Relaxed structures from a DFT study of these cases:
- MoCl5 adsorbed on a full inhibitor layer of aniline (bound by aniline + OH* → C6H6N* + H2O; 3.3 per nm²) on hydroxylated hexagonal La2O3(0001), with 10.0 OH per nm²
- the reaction [C6H6N]* + MoCl5 → Cl* + [C6H6N]MoCl4 at a full inhibitor layer of aniline (bound by aniline + OH* → C6H6N* + H2O; 3.3 per nm²) on hydroxylated hexagonal La2O3(0001), with 10.0 OH per nm²
- the reaction MoCl5 → MoCl4* + Cl* at a full inhibitor layer of aniline (bound by aniline + OH* → C6H6N* + H2O; 3.3 per nm²) on hydroxylated hexagonal La2O3(0001), with 10.0 OH per nm²
- the reaction O-H* + MoCl5 → O-MoCl4* + HCl at a full inhibitor layer of aniline (bound by aniline + OH* → C6H6N* + H2O; 3.3 per nm²) on hydroxylated hexagonal La2O3(0001), with 10.0 OH per nm²
- MoCl5 adsorbed on a full inhibitor layer of aniline (bound by aniline + OH* → C6H6N* + H2O; 3.3 per nm²), less one molecule per cell, on hydroxylated hexagonal La2O3(0001), with 10.0 OH per nm²
- the reaction MoCl5 → MoCl4* + Cl* at a full inhibitor layer of aniline (bound by aniline + OH* → C6H6N* + H2O; 3.3 per nm²), less one molecule per cell, on hydroxylated hexagonal La2O3(0001), with 10.0 OH per nm²
- the reaction O-H* + MoCl5 → O-MoCl4* + HCl at a full inhibitor layer of aniline (bound by aniline + OH* → C6H6N* + H2O; 3.3 per nm²), less one molecule per cell, on hydroxylated hexagonal La2O3(0001), with 10.0 OH per nm²
- the reaction [C6H6N]* + MoCl5 → Cl* + [C6H6N]MoCl4 at a full inhibitor layer of aniline (bound by aniline + OH* → C6H6N* + H2O; 3.3 per nm²), less one molecule per cell, on hydroxylated hexagonal La2O3(0001), with 10.0 OH per nm²

They can include metastable forms and reference structures, such as a clean host or a free molecule. Learned potentials proposed many of the starting structures, and made any amorphous part.

A slab (C18Cl5H27La36MoN3O57, net moment 1 μB), relaxed in r2SCAN+rVV10 with the first 45 atoms held:
147
Lattice="11.7859 0 0 -5.893 10.2069 0 0 0 30" pbc="T T F"
O 1.963 1.134 6
O 5.891 1.134 6
O 9.82 1.134 6
O -0.001 4.536 6
O 3.927 4.536 6
O 7.856 4.536 6
O -1.966 7.938 6
O 1.963 7.938 6
O 5.891 7.938 6
La -0.001 2.267 6.603
La 3.928 2.267 6.603
La 7.856 2.267 6.603
La -1.965 5.67 6.603
La 1.963 5.67 6.603
La 5.892 5.67 6.603
La -3.93 9.072 6.603
La -0.001 9.072 6.603
La 3.928 9.072 6.603
O 3.926 0 8.106
O 7.855 0 8.106
O 11.784 0 8.106
O 1.962 3.402 8.106
O 5.891 3.402 8.106
O 9.82 3.402 8.106
O -0.002 6.805 8.106
O 3.926 6.805 8.106
O 7.855 6.805 8.106
La 1.96 1.131 9.585
La 5.888 1.131 9.585
La 9.817 1.131 9.585
La -0.005 4.533 9.585
La 3.924 4.533 9.585
La 7.853 4.533 9.585
La -1.969 7.936 9.585
La 1.96 7.936 9.585
La 5.888 7.936 9.585
O -0.004 2.265 10.241
O 3.924 2.265 10.241
O 7.853 2.265 10.241
O -1.968 5.668 10.241
O 1.96 5.668 10.241
O 5.889 5.668 10.241
O -3.933 9.07 10.241
O -0.004 9.07 10.241
O 3.924 9.07 10.241
O 1.874 1.147 12.031
O 5.884 1.063 12.026
O 9.894 1.178 12.049
O 5.895 7.91 11.96
O 3.962 4.568 12.098
O 7.807 4.577 12.088
O -1.916 7.891 12.124
O 1.913 7.921 12.108
O 0.006 4.544 12.242
La 3.88 2.213 12.673
La 7.874 2.228 12.69
La -2.027 5.629 12.746
La 2.038 5.673 12.746
La 5.879 5.748 12.708
La -3.972 9.079 12.735
La -0.008 9.092 12.66
La 3.971 9.104 12.727
La 0.012 2.239 12.858
O 5.836 2.883 14.149
O 4.009 7.134 14.189
O 5.903 9.821 14.17
O 2.464 3.166 14.332
O 9.266 3.262 14.329
O 3.62 0.19 14.367
O 8.123 0.286 14.438
O -3.962 7.188 14.368
H 5.939 3.701 14.695
O 0.016 8.775 15.025
O -1.598 5.848 15.121
O 1.685 5.855 15.132
O 5.945 5.26 15.286
O 0.017 2.295 15.444
La 5.817 7.821 15.616
La 5.873 0.885 15.723
La 3.72 4.659 15.718
La 2.082 1.257 15.836
La 8.175 4.743 15.805
La 9.687 1.424 15.881
La -2.008 8.033 15.885
La 2.02 8.014 15.969
La 0.052 4.624 16.238
O 4.223 2.491 16.633
O 7.447 2.522 16.6
O -4.213 9.096 16.736
O 4.2 9.34 16.698
O 3.82 6.583 17.165
O 0.034 6.984 17.231
O -1.893 3.607 17.307
O -1.599 10.024 17.28
H 4.15 2.284 17.576
H 7.431 2.515 17.567
H 4.021 9.06 17.601
H 6.14 5.62 17.734
H -4.092 9.211 17.687
N 1.441 9.867 17.796
N 1.905 3.804 17.864
H 0.056 1.926 18.024
N -3.106 6.339 17.981
H 0.479 9.571 17.988
H 3.796 6.728 18.117
H 9.656 3.534 18.239
H 0 7.253 18.161
H -1.749 10 18.232
H 2.539 4.504 18.258
H -2.169 6.501 18.365
H 9.812 0.389 18.638
C 0.946 1.705 18.607
C 1.965 2.69 18.665
C 7.652 0.577 18.761
C 6.472 5.797 18.756
C 7.823 6.181 19.007
C 8.988 0.945 19.068
H 5.61 1.018 19.291
H -5.694 10.024 19.299
C 1.016 0.531 19.356
C 6.644 1.288 19.471
C 3.038 2.415 19.552
H 4.55 5.358 19.599
H 3.812 3.167 19.678
C 5.577 5.648 19.792
C 9.282 1.953 19.978
Cl 2.648 7.673 20.032
Cl -0.354 4.965 20.082
Cl -0.592 8.254 20.145
C 2.098 0.274 20.188
H 10.321 2.173 20.203
C 3.096 1.245 20.291
C 6.943 2.314 20.345
C -3.584 6.386 20.368
C 8.27 2.673 20.605
H -2.567 6.693 20.575
H 6.137 2.843 20.844
H -3.74 9.569 20.769
H 3.928 1.081 20.968
C 5.966 5.876 21.116
Mo 0.937 6.562 21.079
H 8.506 3.46 21.308
C 7.285 6.244 21.388
Cl 2.453 4.939 21.839
H 5.236 5.772 21.909
H 7.595 6.426 22.411
Cl 0.334 7.203 23.14

A slab (C18Cl5H27La36MoN3O57, net moment 1 μB), relaxed in r2SCAN+rVV10 with the first 45 atoms held:
147
Lattice="11.7859 0 0 -5.893 10.2069 0 0 0 30" pbc="T T F"
O 1.963 1.134 6
O 5.891 1.134 6
O 9.82 1.134 6
O -0.001 4.536 6
O 3.927 4.536 6
O 7.856 4.536 6
O -1.966 7.938 6
O 1.963 7.938 6
O 5.891 7.938 6
La -0.001 2.267 6.603
La 3.928 2.267 6.603
La 7.856 2.267 6.603
La -1.965 5.67 6.603
La 1.963 5.67 6.603
La 5.892 5.67 6.603
La -3.93 9.072 6.603
La -0.001 9.072 6.603
La 3.928 9.072 6.603
O 3.926 0 8.106
O 7.855 0 8.106
O 11.784 0 8.106
O 1.962 3.402 8.106
O 5.891 3.402 8.106
O 9.82 3.402 8.106
O -0.002 6.805 8.106
O 3.926 6.805 8.106
O 7.855 6.805 8.106
La 1.96 1.131 9.585
La 5.888 1.131 9.585
La 9.817 1.131 9.585
La -0.005 4.533 9.585
La 3.924 4.533 9.585
La 7.853 4.533 9.585
La -1.969 7.936 9.585
La 1.96 7.936 9.585
La 5.888 7.936 9.585
O -0.004 2.265 10.241
O 3.924 2.265 10.241
O 7.853 2.265 10.241
O -1.968 5.668 10.241
O 1.96 5.668 10.241
O 5.889 5.668 10.241
O -3.933 9.07 10.241
O -0.004 9.07 10.241
O 3.924 9.07 10.241
O 1.878 1.143 12.027
O 5.877 1.066 12.024
O 5.889 7.91 11.965
O 9.898 1.184 12.054
O 3.956 4.568 12.108
O 7.798 4.573 12.08
O -1.904 7.879 12.123
O 1.925 7.93 12.107
O 0.007 4.546 12.241
La 3.875 2.215 12.675
La 7.866 2.224 12.694
La -2.033 5.622 12.743
La 5.879 5.746 12.711
La -3.961 9.065 12.723
La -0.004 9.095 12.657
La 3.979 9.113 12.727
La 2.036 5.678 12.752
La 0.02 2.246 12.851
O 5.818 2.878 14.158
O 4.006 7.172 14.192
O 6.001 9.834 14.187
O 2.423 3.138 14.327
O 9.221 3.28 14.342
O -3.966 7.126 14.347
O 3.61 0.14 14.353
O 8.127 0.304 14.428
H 5.921 3.694 14.707
O 0.037 8.779 15.015
O -1.576 5.845 15.118
O 1.699 5.844 15.136
O 5.914 5.25 15.311
O -0.032 2.299 15.452
La 5.818 7.8 15.616
La 5.859 0.881 15.747
La 2 1.169 15.759
La 3.692 4.617 15.758
La 8.161 4.767 15.79
La 9.631 1.453 15.917
La -1.976 8.026 15.864
La 2.044 8.024 15.957
La 0.056 4.626 16.248
O 4.114 2.409 16.609
O 7.393 2.569 16.612
O 4.238 9.367 16.66
O -4.192 9.03 16.758
O 3.86 6.61 17.149
O 0.031 6.989 17.224
O -1.92 3.654 17.317
O -1.56 9.96 17.302
H 4.042 2.204 17.554
H 7.368 2.543 17.58
H 4.018 9.107 17.562
H -4.022 9.187 17.695
N 1.507 9.886 17.74
H 6.149 5.628 17.781
N 1.966 3.978 17.909
H 0.555 9.567 17.946
H 0.134 2.064 17.988
N -3.105 6.335 18.043
H 3.821 6.761 18.1
H 0.01 7.274 18.149
H 9.63 3.555 18.247
H 2.549 4.693 18.349
H -1.672 9.922 18.258
H -2.169 6.518 18.422
H 9.875 0.379 18.645
C 1.026 1.84 18.569
C 7.714 0.593 18.72
C 2.031 2.835 18.669
C 6.468 5.827 18.803
C 9.045 0.943 19.056
C 7.819 6.212 19.062
H 5.67 1.058 19.219
H -5.608 10.137 19.198
C 1.097 0.647 19.285
C 6.705 1.313 19.416
C 3.097 2.54 19.559
H 4.541 5.41 19.641
H 3.869 3.289 19.708
C 5.568 5.698 19.834
C 9.336 1.943 19.98
Cl 2.634 7.686 20.012
C 2.17 0.375 20.124
Cl -0.377 4.992 20.142
Cl -0.597 8.283 20.134
H 10.374 2.148 20.221
C 3.158 1.35 20.265
C 7.001 2.322 20.315
C -3.595 6.452 20.422
C 8.325 2.665 20.6
H -2.578 6.766 20.625
H -3.669 9.656 20.684
H 6.19 2.847 20.808
H 3.987 1.174 20.943
Mo 0.928 6.602 21.093
C 5.952 5.952 21.157
H 8.558 3.442 21.316
C 7.269 6.329 21.436
Cl 2.449 4.997 21.881
H 5.216 5.858 21.946
H 7.568 6.53 22.458
Cl 0.339 7.287 23.145

A slab (C18Cl5H27La36MoN3O57, net moment 1 μB), relaxed in r2SCAN+rVV10 with the first 45 atoms held:
147
Lattice="11.7859 0 0 -5.893 10.2069 0 0 0 30" pbc="T T F"
O 1.963 1.134 6
O 5.891 1.134 6
O 9.82 1.134 6
O -0.001 4.536 6
O 3.927 4.536 6
O 7.856 4.536 6
O -1.966 7.938 6
O 1.963 7.938 6
O 5.891 7.938 6
La -0.001 2.267 6.603
La 3.928 2.267 6.603
La 7.856 2.267 6.603
La -1.965 5.67 6.603
La 1.963 5.67 6.603
La 5.892 5.67 6.603
La -3.93 9.072 6.603
La -0.001 9.072 6.603
La 3.928 9.072 6.603
O 3.926 0 8.106
O 7.855 0 8.106
O 11.784 0 8.106
O 1.962 3.402 8.106
O 5.891 3.402 8.106
O 9.82 3.402 8.106
O -0.002 6.805 8.106
O 3.926 6.805 8.106
O 7.855 6.805 8.106
La 1.96 1.131 9.585
La 5.888 1.131 9.585
La 9.817 1.131 9.585
La -0.005 4.533 9.585
La 3.924 4.533 9.585
La 7.853 4.533 9.585
La -1.969 7.936 9.585
La 1.96 7.936 9.585
La 5.888 7.936 9.585
O -0.004 2.265 10.241
O 3.924 2.265 10.241
O 7.853 2.265 10.241
O -1.968 5.668 10.241
O 1.96 5.668 10.241
O 5.889 5.668 10.241
O -3.933 9.07 10.241
O -0.004 9.07 10.241
O 3.924 9.07 10.241
O 1.901 1.138 12.022
O 5.864 1.071 12.016
O 9.878 1.204 12.045
O 5.894 7.908 11.951
O 3.966 4.558 12.116
O 7.769 4.554 12.058
O 1.94 7.936 12.116
O -1.884 7.874 12.154
O 0.003 4.555 12.317
La 3.879 2.223 12.699
La 7.836 2.222 12.708
La -2.077 5.615 12.749
La 5.883 5.755 12.73
La -3.956 9.049 12.71
La 0.016 9.104 12.678
La 3.998 9.129 12.721
La 0.024 2.227 12.788
La 2.057 5.681 12.76
O 5.784 2.778 14.243
O 4.036 7.269 14.222
O 6.087 9.808 14.185
O -4 7.074 14.316
O 3.608 0.106 14.382
O 8.178 0.254 14.4
O 2.375 3.162 14.366
O 9.107 3.345 14.388
H 5.887 3.638 14.724
O 0.071 8.787 15.048
O -1.607 5.874 15.1
O 1.77 5.875 15.122
O -0.132 2.225 15.296
O 5.877 5.199 15.291
La 1.896 1.125 15.691
La 5.839 7.776 15.665
La -2.001 8.052 15.774
La 5.798 0.846 15.901
La 9.551 1.451 15.923
La 0.058 4.511 15.939
La 3.675 4.575 15.906
La 8.113 4.781 15.87
La 2.171 8.082 15.877
O 3.963 2.312 16.722
O 7.354 2.542 16.684
O -4.154 9.049 16.719
O 4.348 9.434 16.67
O 3.896 6.674 17.13
O -1.886 3.681 17.252
O -1.567 9.832 17.418
H 7.465 2.419 17.639
Cl 0.067 6.94 17.631
H 4.084 9.192 17.566
H -3.839 9.294 17.598
H 0.13 1.981 17.713
H 3.853 2.1 17.661
N 1.612 9.887 17.705
N 1.757 4.069 17.815
H 0.767 9.363 17.949
H 4.016 6.679 18.088
H -1.757 3.643 18.209
N -3.062 6.5 18.153
H 2.058 4.9 18.33
H -1.419 9.586 18.339
C 0.925 1.879 18.449
H -2.402 5.746 18.362
H 9.919 0.698 18.46
H -2.607 7.318 18.571
C 1.777 2.987 18.666
C 7.785 0.476 18.814
H 7.666 4.128 18.754
C 7.491 6.27 18.82
C 7.022 4.968 18.997
C 9.069 1.017 19.055
H -5.65 10.163 19.081
C 0.963 0.748 19.263
C 6.738 7.339 19.31
H -4.638 8.338 19.26
H 5.795 0.405 19.65
C 5.8 4.744 19.622
C 6.788 0.831 19.753
C 2.648 2.882 19.776
H 5.476 3.722 19.779
O -1.204 4.906 19.762
H 3.263 3.738 20.023
C 5.531 7.108 19.955
C 9.332 1.857 20.137
C 5.045 5.81 20.101
C 1.865 0.651 20.311
H 10.343 2.221 20.294
H 4.977 7.94 20.377
C 2.693 1.747 20.567
H 4.111 5.644 20.624
Cl -1.441 8.053 20.566
C 7.06 1.657 20.833
Cl 1.407 6.533 20.904
H -3.99 9.982 20.945
C 8.329 2.199 21.03
Mo -0.809 5.784 21.131
H 3.369 1.716 21.414
H 6.267 1.876 21.54
H 8.538 2.852 21.869
Cl -2.73 5.816 22.431
Cl 0.014 4.146 22.543

A slab (C18H27La36N3O57), relaxed in r2SCAN+rVV10 with the first 45 atoms held:
141
Lattice="11.7859 0 0 -5.893 10.2069 0 0 0 30" pbc="T T F"
O 1.963 1.134 6
O 5.891 1.134 6
O 9.82 1.134 6
O -0.001 4.536 6
O 3.927 4.536 6
O 7.856 4.536 6
O -1.966 7.938 6
O 1.963 7.938 6
O 5.891 7.938 6
La -0.001 2.267 6.603
La 3.928 2.267 6.603
La 7.856 2.267 6.603
La -1.965 5.67 6.603
La 1.963 5.67 6.603
La 5.892 5.67 6.603
La -3.93 9.072 6.603
La -0.001 9.072 6.603
La 3.928 9.072 6.603
O 3.926 0 8.106
O 7.855 0 8.106
O 11.784 0 8.106
O 1.962 3.402 8.106
O 5.891 3.402 8.106
O 9.82 3.402 8.106
O -0.002 6.805 8.106
O 3.926 6.805 8.106
O 7.855 6.805 8.106
La 1.96 1.131 9.585
La 5.888 1.131 9.585
La 9.817 1.131 9.585
La -0.005 4.533 9.585
La 3.924 4.533 9.585
La 7.853 4.533 9.585
La -1.969 7.936 9.585
La 1.96 7.936 9.585
La 5.888 7.936 9.585
O -0.004 2.265 10.241
O 3.924 2.265 10.241
O 7.853 2.265 10.241
O -1.968 5.668 10.241
O 1.96 5.668 10.241
O 5.889 5.668 10.241
O -3.933 9.07 10.241
O -0.004 9.07 10.241
O 3.924 9.07 10.241
O 5.886 1.068 12.028
O 1.886 1.158 12.031
O 9.888 1.172 12.037
O 5.891 7.907 11.951
O 3.985 4.564 12.094
O 7.799 4.564 12.095
O -1.924 7.9 12.122
O 1.9 7.919 12.111
O 0.006 4.545 12.27
La 3.894 2.221 12.691
La 7.875 2.222 12.692
La -2.041 5.637 12.738
La 2.053 5.667 12.724
La 5.89 5.76 12.72
La -3.983 9.082 12.734
La -0.017 9.099 12.679
La 3.965 9.096 12.719
La 0.008 2.228 12.83
O 5.882 2.858 14.199
O 4.018 7.144 14.209
O 5.853 9.809 14.166
O 9.345 3.234 14.309
O -4.01 7.194 14.337
O 3.601 0.189 14.354
O 8.137 0.233 14.427
O 2.486 3.213 14.352
H 5.916 3.692 14.729
O -1.644 5.858 15.092
O 1.681 5.893 15.074
O -0.012 8.777 15.053
O 5.93 5.258 15.337
O 0.079 2.233 15.416
La 5.806 7.828 15.645
La 5.891 0.869 15.823
La 2.139 1.237 15.846
La 9.755 1.377 15.808
La 3.699 4.707 15.757
La 8.148 4.696 15.819
La -2.058 8.019 15.893
La 2.025 8.032 15.911
La 0.039 4.567 16.026
O 4.19 2.52 16.676
O 7.517 2.453 16.692
O -4.276 9.169 16.733
O 4.152 9.348 16.731
O 3.71 6.61 17.228
O 0.009 6.907 17.239
O -1.782 3.502 17.304
O -1.682 10.016 17.282
H 7.584 2.343 17.648
H 4.154 2.42 17.639
N -3.132 6.306 17.731
H -4.099 9.141 17.681
H 4.083 9.328 17.695
N 1.244 9.831 17.762
N 1.81 4.165 17.857
H 0.424 9.237 17.906
H -2.145 6.237 17.99
H 6.022 6.212 18.009
H 2.317 5.004 18.143
H 3.827 6.919 18.13
H 0.404 1.947 18.17
H -2.023 3.666 18.22
H 0.159 6.85 18.187
H -1.778 10.2 18.224
H 9.158 1.288 18.463
C 1.343 1.952 18.722
C 2.121 3.14 18.703
C 6.536 6.715 18.826
C -3.838 6.766 18.816
C 1.951 9.827 18.939
C 8.918 0.512 19.185
C 1.707 0.856 19.499
H -4.827 10.184 19.517
C 3.257 3.158 19.557
H 3.86 4.062 19.598
H 4.716 7.143 19.898
C 5.802 7.2 19.901
H 0.836 8.227 19.861
C -3.219 7.313 19.962
H -2.134 7.359 19.991
C 1.666 8.917 19.99
C 2.856 0.883 20.282
C 3.613 2.055 20.315
C 9.641 0.491 20.372
H 10.45 1.202 20.51
H 3.137 0.025 20.877
H 4.496 2.108 20.943
C 6.434 7.739 21.017
C -3.961 7.77 21.039
C 2.389 8.903 21.17
C 3.441 9.792 21.38
H 5.854 8.116 21.847
H -3.447 8.164 21.909
H 2.122 8.191 21.944
H 3.998 9.786 22.307

A slab (C18Cl4H26La36MoN3O57, net moment 1 μB), relaxed in r2SCAN+rVV10 with the first 45 atoms held:
145
Lattice="11.7859 0 0 -5.893 10.2069 0 0 0 30" pbc="T T F"
O 1.963 1.134 6
O 5.891 1.134 6
O 9.82 1.134 6
O -0.001 4.536 6
O 3.927 4.536 6
O 7.856 4.536 6
O -1.966 7.938 6
O 1.963 7.938 6
O 5.891 7.938 6
La -0.001 2.267 6.603
La 3.928 2.267 6.603
La 7.856 2.267 6.603
La -1.965 5.67 6.603
La 1.963 5.67 6.603
La 5.892 5.67 6.603
La -3.93 9.072 6.603
La -0.001 9.072 6.603
La 3.928 9.072 6.603
O 3.926 0 8.106
O 7.855 0 8.106
O 11.784 0 8.106
O 1.962 3.402 8.106
O 5.891 3.402 8.106
O 9.82 3.402 8.106
O -0.002 6.805 8.106
O 3.926 6.805 8.106
O 7.855 6.805 8.106
La 1.96 1.131 9.585
La 5.888 1.131 9.585
La 9.817 1.131 9.585
La -0.005 4.533 9.585
La 3.924 4.533 9.585
La 7.853 4.533 9.585
La -1.969 7.936 9.585
La 1.96 7.936 9.585
La 5.888 7.936 9.585
O -0.004 2.265 10.241
O 3.924 2.265 10.241
O 7.853 2.265 10.241
O -1.968 5.668 10.241
O 1.96 5.668 10.241
O 5.889 5.668 10.241
O -3.933 9.07 10.241
O -0.004 9.07 10.241
O 3.924 9.07 10.241
O 5.889 7.902 11.941
O 5.895 1.058 12.014
O 1.915 1.163 12.008
O 9.862 1.193 12.022
O 3.965 4.563 12.092
O 7.801 4.562 12.073
O -1.901 7.886 12.148
O 1.903 7.923 12.12
O -0.006 4.564 12.388
La 3.9 2.226 12.671
La 7.876 2.242 12.713
La 2.046 5.677 12.749
La 5.886 5.753 12.697
La -3.992 9.094 12.713
La -0.007 9.096 12.679
La 3.997 9.126 12.707
La 0.011 2.17 12.836
La -2.067 5.631 12.784
O 5.926 9.932 13.991
O 5.833 2.767 14.165
O 3.972 7.188 14.224
O 2.416 3.245 14.325
O -3.998 7.193 14.331
O 3.624 0.143 14.378
O 8.179 0.209 14.437
O 9.322 3.346 14.351
H 5.906 3.63 14.648
O 5.893 5.181 15.142
O 0.026 8.726 15.111
O 1.652 5.946 15.165
O -1.692 5.962 15.239
O 0.007 2.202 15.407
La 5.845 7.754 15.665
La 5.894 0.856 15.822
La 2.112 1.311 15.821
La 3.684 4.709 15.764
La 2.189 8.119 15.809
La -2.099 8.16 15.812
La 9.673 1.438 15.919
La -0.016 4.486 15.869
La 8.091 4.812 15.927
O 7.504 2.502 16.51
O 4.305 9.397 16.636
O 4.197 2.525 16.664
O -4.25 9.241 16.653
O 3.792 6.653 17.158
O -1.869 3.705 17.293
O -1.654 10.049 17.296
H 5.956 4.113 17.422
H 7.429 2.496 17.472
H 4.097 2.401 17.619
H 4.208 9.248 17.589
H -4.017 9.373 17.581
N 1.699 3.945 17.701
N 6.98 6.565 17.666
N 1.443 10.039 17.711
H 0.791 9.288 17.948
H 0.321 1.685 17.958
Cl -0.006 6.909 17.992
H 2.098 4.816 18.059
H 4.091 6.764 18.066
H 7.363 7.406 18.082
H -1.746 3.843 18.241
H -1.644 10.122 18.257
C 6.26 4.381 18.427
C 1.2 1.746 18.597
C 1.928 2.96 18.631
H 8.677 1.986 18.68
C 6.709 5.692 18.696
C 2.402 10.055 18.713
O -2.672 7.886 19.041
C 8.974 1.028 19.088
H 2.294 7.946 19.149
H 5.889 2.4 19.176
C 6.192 3.414 19.427
C 2.803 8.874 19.388
H -5 9.997 19.412
C 1.503 0.688 19.453
C 2.934 3.054 19.624
H 3.498 3.979 19.709
Mo -1.453 7.303 20.022
C 9.953 1.029 20.077
C 6.892 6.018 20.061
H 10.424 1.967 20.35
Cl -1.264 5.008 20.313
H 7.142 7.038 20.329
C 2.525 0.79 20.384
C 3.781 8.881 20.371
C 3.219 1.998 20.472
Cl -0.079 9.033 20.603
C 6.485 3.733 20.744
C 4.422 10.064 20.729
H 4.035 7.953 20.873
C 6.79 5.059 21.052
H -3.137 10.176 21.051
H 4.004 2.114 21.211
H 6.455 2.976 21.517
H 5.177 10.074 21.505
H 6.979 5.347 22.079
Cl -2.428 7.457 22.105

A slab (C18Cl5H27La36MoN3O57, net moment 1 μB), relaxed in r2SCAN+rVV10 with the first 45 atoms held:
147
Lattice="11.7859 0 0 -5.893 10.2069 0 0 0 30" pbc="T T F"
O 1.963 1.134 6
O 5.891 1.134 6
O 9.82 1.134 6
O -0.001 4.536 6
O 3.927 4.536 6
O 7.856 4.536 6
O -1.966 7.938 6
O 1.963 7.938 6
O 5.891 7.938 6
La -0.001 2.267 6.603
La 3.928 2.267 6.603
La 7.856 2.267 6.603
La -1.965 5.67 6.603
La 1.963 5.67 6.603
La 5.892 5.67 6.603
La -3.93 9.072 6.603
La -0.001 9.072 6.603
La 3.928 9.072 6.603
O 3.926 0 8.106
O 7.855 0 8.106
O 11.784 0 8.106
O 1.962 3.402 8.106
O 5.891 3.402 8.106
O 9.82 3.402 8.106
O -0.002 6.805 8.106
O 3.926 6.805 8.106
O 7.855 6.805 8.106
La 1.96 1.131 9.585
La 5.888 1.131 9.585
La 9.817 1.131 9.585
La -0.005 4.533 9.585
La 3.924 4.533 9.585
La 7.853 4.533 9.585
La -1.969 7.936 9.585
La 1.96 7.936 9.585
La 5.888 7.936 9.585
O -0.004 2.265 10.241
O 3.924 2.265 10.241
O 7.853 2.265 10.241
O -1.968 5.668 10.241
O 1.96 5.668 10.241
O 5.889 5.668 10.241
O -3.933 9.07 10.241
O -0.004 9.07 10.241
O 3.924 9.07 10.241
O 1.885 1.134 12.05
O 5.877 1.061 12.039
O 9.887 1.17 12.049
O 5.884 7.926 11.951
O 3.969 4.571 12.093
O 7.778 4.565 12.076
O -1.916 7.892 12.107
O 1.937 7.929 12.107
O 0.017 4.562 12.284
La 3.883 2.234 12.664
La 7.867 2.235 12.692
La -2.064 5.632 12.739
La 2.068 5.678 12.749
La -3.969 9.034 12.739
La -0.007 9.077 12.667
La 3.985 9.096 12.743
La 0.001 2.25 12.794
La 5.888 5.773 12.751
O 5.811 2.891 14.182
O 4.063 7.23 14.233
O 2.435 3.167 14.339
O 9.297 3.282 14.305
O -4.066 7.099 14.301
O 6.011 9.796 14.254
O 3.703 0.163 14.373
O 8.074 0.35 14.451
H 5.898 3.745 14.694
O 0.097 8.711 15.024
O 1.791 5.843 15.123
O -1.625 5.892 15.051
O -0.013 2.229 15.349
O 5.904 5.204 15.334
La 5.834 0.862 15.634
La 1.969 1.142 15.671
La 5.82 7.802 15.722
La 8.135 4.725 15.818
La 9.677 1.415 15.865
La 3.71 4.544 15.871
La 0.031 4.538 15.974
La 2.032 7.902 16.041
La -1.91 7.985 15.994
O 4.018 2.254 16.705
O 7.442 2.37 16.693
O -4.071 9.149 16.803
O 4.034 9.372 16.755
O 3.971 6.555 17.134
O -1.811 3.522 17.235
O -0.037 6.765 17.157
O -0.833 9.795 17.505
H 3.95 2.138 17.661
H 7.462 2.465 17.655
N -3.034 6.261 17.715
H 4.094 9.334 17.728
N 1.808 4.19 17.786
H -4.096 9.034 17.763
H 0.686 1.771 17.908
H -2.05 6.11 17.944
H -2.079 3.66 18.149
H 6.152 6.241 18.145
H 3.839 6.815 18.054
H 0.142 6.985 18.08
H 2.029 5.111 18.171
H -1.35 9.94 18.307
C 1.446 1.954 18.67
H 6.632 0.094 18.766
C 1.972 3.263 18.791
C -3.66 6.797 18.821
C 6.72 6.77 18.911
Cl 1.945 7.895 19.062
N 7.425 0.458 19.302
H -4.615 10.19 19.516
C 1.715 0.97 19.618
H 9.491 2.042 19.63
C 7.359 1.782 19.764
C 8.557 2.508 19.913
C -2.955 7.377 19.896
H -1.868 7.415 19.866
Cl 4.507 10.014 19.903
H 5.216 1.814 20.041
C 2.674 3.548 19.983
C 6.059 7.267 20.024
C 6.139 2.373 20.141
H 3.021 4.566 20.143
H 4.977 7.206 20.086
C 8.543 3.763 20.496
H -2.313 4.3 20.65
C 2.465 1.261 20.749
C 6.144 3.639 20.697
Mo 2.298 9.739 20.838
C 2.899 2.572 20.939
C 7.342 4.324 20.907
H 5.211 4.097 20.995
C -3.627 7.868 21.009
C 6.769 7.823 21.085
H 7.329 5.297 21.378
H 2.663 0.5 21.49
Cl 0.092 9.429 21.623
H -3.048 8.28 21.827
H 3.427 2.83 21.85
Cl 2.993 7.828 21.94
H 6.242 8.216 21.945
Cl 8.731 0.782 22.666
